DFT results

At the MACE-MPA-0 (machine-learned potential) level, the Bi_Sn defect (site 6 of 6) in Si7GeSn6 (space group Imm2) (1 in 12) shows an energy of substitution of 0.78 eV.

At the PET-OMat-S (machine-learned potential) level, the Cd_Li defect in RbLiZnO2 (space group I-4m2) (1 in 5) shows an energy of substitution of 3.91 eV.

At the HSE06 hybrid DFT level, the Sn_Ga defect in AgZn2GaSe4 (space group Pm) (1 in 4) (remark: doubtful: it includes the strain energy of another functional's geometry) shows an energy of substitution of 1.33 eV.

At the DFT (PBEsol) level, the Ir_Ag defect in orthorhombic silver aluminate (1 in 8) shows an energy of substitution of 2.71 eV.

At the DFT (PBEsol) level, Ta substituting for Nb in NbW6Mo (space group P4/mmm) (1 in 4) shows an energy of substitution of -0.11 eV.

According to optB88-vdW, the Ga_Zn defect (4-fold site) in Ba2Zn3In2 (space group C2/m) (1 in 12) (remark: doubtful: it includes the strain energy of another functional's geometry) has an energy of substitution of -0.64 eV.

According to r²SCAN+SOC, the Cd_Zn defect (site 1 of 2) in MgZn4O5 (space group Immm) (1 in 20) has an energy of substitution of 1.17 eV.

At the r²SCAN+SOC level, the Si_In defect in InAl4P5 (space group Cm) (1 in 5) (remark: doubtful: it includes the strain energy of another functional's geometry) shows an energy of substitution of 1.37 eV.

According to r²SCAN+rVV10+SOC, the Pb_In defect in MgSc2In (space group Cmcm) (1 in 12) (remark: doubtful: it includes the strain energy of another functional's geometry) has an energy of substitution of 0.06 eV.

At the DFT (PBEsol) level, the Si_C defect (site 3 of 4) in Hf2TiC3 (space group P-3m1) (1 in 24) shows an energy of substitution of 3.39 eV.

At the r2SCAN meta-GGA level, the Zn_Ge defect (6-fold site) in Ca3Mg4Ge4 (space group C2/m) (1 in 12) shows an energy of substitution of 1.37 eV.

According to r²SCAN+SOC, Sb substituting for Ge (8-fold site) in Pd25Ge9 (space group P-3) (1 in 9) has an energy of substitution of 0.29 eV.

At the r²SCAN+D4 level, Te substituting for Cl (site 2 of 2) in InClBr2 (space group P1) (1 in 8) (remark: doubtful: it includes the strain energy of another functional's geometry) shows an energy of substitution of 2.49 eV.

At the DFT (PBEsol) level, the Al_Co defect in CoWP2 (space group P63/mmc) (1 in 8) shows an energy of substitution of 1.84 eV.

At the r2SCAN meta-GGA level, the Cs_Ba defect in BaMgSiS4 (space group P21/m) (1 in 4) shows an energy of substitution of 2.97 eV.

According to r2SCAN meta-GGA, the B_Si defect in gittinsite (CaZrSi2O7) (1 in 6) has an energy of substitution of 4.38 eV.